Computed values

Pd_4/O-TiN(111) (full O layer on the next N sites) (most stable of the structures adsorbed flat) was studied in r2SCAN+rVV10 (remark: an idealized termination), where its d$_{min}$(Pd-Pd) in the cluster equals 2.56 Å, its shortest bond length to surface O equals 2.08 Å, its cluster charge by Bader (QTAIM) partitioning equals 0.84 e, its sum of the Hirshfeld spin moments of the cluster atoms equals 2.3 μB and its adhesion energy from a single-point free-cluster reference at the supported geometry (positive if bound) equals 2.71 eV.